First-principles data

| compound | space group | system | method | remark | result |
|---|---|---|---|---|---|
| AlGa2InO6 | R3 | R3 ordering, 23% unlike pairs | r2SCAN | doubtful: it includes the strain energy of another functional's geometry | E_rel (reference: R3 ordering, 54% unlike pairs) 3.831 meV/atom |
| VTi4CN4 | Immm | (001) in-plane biaxial strain of -0.8% | PBEsol | - | average volume per atom 9 Å^3/atom |
| CuAgLiS2 | C2/m | - | LDA | - | calculated energy gap 0.0 eV |
| SnCdMgGeO6 | R3 | (0001) in-plane biaxial strain of -1.5% | PBEsol | - | average volume per atom 11 Å^3/atom |
| ZrSSe | - | isolated sheet, keeping the SnSSe lattice | HSE06@PBE | - | calculated direct gap Eg,dir 2.389 eV |
| ZnCd3Se4 | P-43m | - | AM05 | - | hole effective mass (harmonic mean over directions) 0.159 m₀; isotropic shear modulus μ (Hill approximation) 17.29 GPa; VRH Young's modulus 47.22 GPa; C11 71.67 GPa; C12 51.87 GPa |
| zinc-blende InAs | F-43m | (001)-plane biaxial strain: -4.5%, cell clamped out of plane | GFN1-xTB (tight binding) | - | minimum optical phonon frequency ω_min at the Γ point (imaginary modes negative) 269.0 1/cm |
| CrMoC2 | P6_3/mmc | (0001) in-plane biaxial strain of -2% | PBEsol | - | strain perpendicular to the (0001) plane 1.062 % |